Task: estimate the DFT-r2SCAN result for LiCuO (space group I4/mmm).
Answer: electron effective mass in the ab plane 0.66 mₑ and electron effective mass along [001] 0.58 mₑ

Task: estimate the r²SCAN+rVV10 result for Rb2CuTaS4 (space group Fddd).
Answer: splitting of the top two valence bands 0.00 eV

Task: estimate the DFT-r2SCAN result for La2RhAg2 (space group C2/m).
Answer: Drude plasma energy ħΩ_p 2.80 eV, root-mean-square Fermi velocity 3.66 ×10⁵ m/s, ρλ 24.5 ×10⁻¹⁶ Ω m², lowest plasma frequency ωp 2.33 eV, max. plasma freq. 3.13 eV and product of bulk resistivity and mean free path (ρ0λ) along the optimal axis 19.4 ×10⁻¹⁶ Ω m²

Task: estimate the DFT-r2SCAN result for MgCo2B2 (space group I4/mmm).
Answer: bulk modulus B0 193 GPa

Q: What does DFT-HSE06 give for KCeZnSe3 (space group Cmcm)?
A: The calculated Eg is 3.05 eV.

Task: estimate the r²SCAN+rVV10 shifted to the HSE06 gap result for C15H15F3N4O2 (space group P-1).
Answer: refractive index n at 47° from [010] (λ = 589 nm) 1.50, refractive index at 589 nm for light polarized at 33° to a 1.84 and index of refraction at 589 nm for light polarized 42° from the c-axis 2.17

Task: estimate the r²SCAN+rVV10 result for C12H14N2O2 (space group P-1).
Answer: splitting of the top two valence bands 0.38 eV

Q: What does DFT-r2SCAN give for ScHfFe4 (space group F-43m)?
A: The real part ε1 of the complex permittivity for 633 nm light is -1.8 and the imaginary dielectric function ε2(633 nm) is 32.

Task: estimate the DFT-r2SCAN result for LaCuH4 (space group P21/m).
Answer: minimum copper–hydrogen bond distance d_min 1.69 Å and minimum lanthanum–hydrogen bond distance d_min 2.44 Å

Task: estimate the r²SCAN+rVV10 shifted to the HSE06 gap result for BaGdCl5 (space group C2/c).
Answer: n(0) 1.83, electronic dielectric constant 3.33, refractive index at a wavelength of 589 nm 1.85, birefringence Δn at long wavelengths 0.033, Δn(589 nm) 0.035 and V-number 48

Task: estimate the r²SCAN+U shifted to the HSE06 gap result for C8H8N2Na2O14U (space group P-1).
Answer: n(0) 1.73, electronic dielectric constant 2.99, refractive index at a wavelength of 589 nm 1.77, birefringence Δn at long wavelengths 0.258, Δn(589 nm) 0.296 and V-number 23

Task: estimate the DFT-r2SCAN result for AuSn2P (space group R3m).
Answer: density of states at the Fermi level 0.32 per eV per atom

Q: What does DFT-r2SCAN give for ordered LaIn0.8Ga0.2 (space group P4/mmm)?
A: The calculated Eg is 0.00 eV.

Q: What does DFT-r2SCAN give for MnCo2CuN (space group P4/mmm)?
A: The Mn-site Vzz is -6.54 ×10²¹ V/m², the ηQ(Mn) is 0.00, the Mn quadrupolar coupling constant CQ (absolute value) is 52.2 MHz, the highest-frequency Mn NQR line is 15.7 MHz, the Co-site Vzz is -5.03 ×10²¹ V/m² and the ηQ(Co) is 0.69.

Q: What does DFT-r2SCAN give for Ti2Nb6Pt (space group C2/m)?
A: The reflectivity for light of wavelength 450 nm is 58 %, the reflectivity for light of wavelength 550 nm is 65 %, the reflectivity for light of wavelength 633 nm is 66 % and the reflectivity for light of wavelength 650 nm is 66 %.

Q: What does r²SCAN+rVV10 give for C10H10Cl2HgN6O2 (space group P-1)?
A: The O-site Vzz is -13.8 ×10²¹ V/m², the ηQ(O) is 0.46, the O quadrupolar coupling constant CQ (absolute value) is 8.51 MHz, the highest-frequency O NQR line is 2.46 MHz, the Cl-site Vzz is 10.9 ×10²¹ V/m² and the ηQ(Cl) is 0.82.

Task: estimate the DFT-r2SCAN result for AgCu3Se2 (space group C2/m).
Answer: Drude plasma energy ħΩ_p 0.73 eV, root-mean-square Fermi velocity 3.45 ×10⁵ m/s, ρλ 389 ×10⁻¹⁶ Ω m², lowest plasma frequency ωp 0.50 eV, max. plasma freq. 0.91 eV and product of bulk resistivity and mean free path (ρ0λ) along the optimal axis 229 ×10⁻¹⁶ Ω m²

Task: estimate the DFT-r2SCAN result for PtZn2Ga8 (space group C2/m).
Answer: electron occupation of the 5d subshell per platinum atom 9.0, EF-referenced center of mass of the occupied Pt 5d partial DOS -4.17 eV, electron occupation of the 3d subshell per zinc atom 9.9, EF-referenced center of mass of the occupied Zn 3d partial DOS -7.89 eV, electron occupation of the 4s subshell per gallium atom 1.2 and EF-referenced center of mass of the occupied Ga 4s partial DOS -6.19 eV

Q: What does r²SCAN+rVV10 give for K2Eu2BiSb (space group P4mm)?
A: The separation of the two highest valence bands in the VBM spin channel is 0.00 eV and the separation of the valence-band edges of the two spin channels is 0.92 eV.

Task: estimate the DFT-r2SCAN result for Ca4RuZn (space group C2/c).
Answer: unscreened Drude ħω_p 2.63 eV, lowest unscreened intraband plasma energy over electric-field directions 2.41 eV, lowest volume plasmon energy Ep 9.57 eV, LSPR quality factor −ε′/ε″ (λ = 633 nm) 0.78, solar energy absorption of an opaque layer 37 % and visible light transmission (VLT) through a 10 nm film 40 %

Task: estimate the r²SCAN+rVV10 result for RbAsPo2 (space group R-3m).
Answer: minimum arsenic–polonium bond distance d_min 3.00 Å and minimum rubidium–polonium bond distance d_min 3.71 Å

Q: What does r²SCAN+rVV10 shifted to the HSE06 gap give for Cs3Ac2NpTe6 (space group C2/m)?
A: The n(0) is 2.30, the electronic dielectric constant is 5.28, the refractive index at a wavelength of 589 nm is 2.49, the birefringence Δn at long wavelengths is 0.122, the Δn(589 nm) is 0.224 and the direct-transition absorption onset at α = 1 × 10⁴ cm⁻¹ is 2.43 eV.

Q: What does DFT-r2SCAN give for BaPdPtAs2 (space group I4/mmm)?
A: The ⟨V_Bader⟩(Ba) is 23.9 Å³, the ⟨V_Bader⟩(Pd) is 20.6 Å³, the ⟨V_Bader⟩(Pt) is 22.3 Å³ and the ⟨V_Bader⟩(As) is 19.4 Å³.

Task: estimate the DFT-r2SCAN result for CuIn2PS2 (space group I-4m2).
Answer: distance to the convex hull 16 meV/atom, cohesive energy 3.53 eV atom⁻¹ and volumetric mass density 4.73 g/cm^3